DFT results

When uranium diarsenide in P4/nmm, no. 129 is calculated with DFT-r2SCAN, the magnetic moment is 0.54 μB/atom.
When Ni3Pd2Ag3 in C2, no. 5 is calculated with EAM (force field), the shear sound speed (polycrystalline) is 1.979 km/s and the Debye temperature from elastic constants is 272.5 K.
When the (001) surface plane of BaNCOI in Pnma, no. 62 (11.8 Å thick) is calculated with DFT-HSE06, the mean distance to the closest neighbouring atom is 1.954 Å, the separation of the film's two opposite outermost atomic planes is 9.951 Å and the smallest interatomic separation is 1.182 Å.
When a freestanding sheet of ZrSeHI in R3m, no. 160 (3L) is calculated with r2SCAN+D3(BJ), the vertical distance between the top and bottom atoms is 18.17 Å and the average interlayer distance d is 7.175 Å.
When HgGa4Sb4Te in R3m, no. 160 is calculated with DFT-HSE06, the cell parameter a is 4.382 Å, the c lattice constant is 54.25 Å, the crystal density is 6.041 g cm⁻³, the mean distance to the closest neighbouring atom is 2.667 Å and the smallest interatomic separation is 2.636 Å.
When V substituting for Hf (site 1 of 2) in HfTiS3Se in P-1 (1 in 4) is calculated with r2SCAN0 (remark: doubtful: the moment doesn't fit the electron count, so bands are partly filled on this k-mesh), the computed highest occupied to lowest unoccupied eigenvalue gap is 0.000 eV, the total spin magnetic moment of the cell is 1.5 μ_B and the largest single-site spin moment (m_max) is 1.386 μ_B.
When RbLi2AcBi2 in C2/m is calculated with r2SCAN+D3(BJ), the mean atomic volume is 32.9 Å³/atom.
We ran r2SCAN+D3(BJ) on substitutional Sb on the Ir site (Sb_Ir) in Ba2Ir3O9 in I23, no. 197 (substitution level 1/6) and found that its substitution energy E_sub is -2.67 eV.
We ran MS-B86bl on MgCd2ZnO4 in Cm, no. 8 and found that its computed largest energy gap near the Fermi level is 0.729 eV and its computed highest occupied to lowest unoccupied eigenvalue gap is 0.729 eV.
In experiments on undoped ZnTa2O6 (Pbcn), the band gap is 4.36 eV. When substitutional Re on the Ta site (Re_Ta) in trirutile zinc tantalate (substitution level 1/8) is calculated with DD-RSH-CAM (remark: doubtful), the computed largest energy gap near the Fermi level is 2.457 eV.
When HfRhCoGa in F-43m is calculated with MACE-MPA-0 (machine-learned potential) (remark: without LO-TO splitting), the highest-frequency Γ mode without LO–TO splitting is 193 cm⁻¹.
We ran DFT-r2SCAN on substitutional S on the Te site (S_Te) (site 1 of 3) in Cd3HgSeTe3 in P1, no. 1 (substitution level 1/12) and found that its computed largest energy gap near the Fermi level is 0.471 eV and its computed highest occupied to lowest unoccupied eigenvalue gap is 0.471 eV.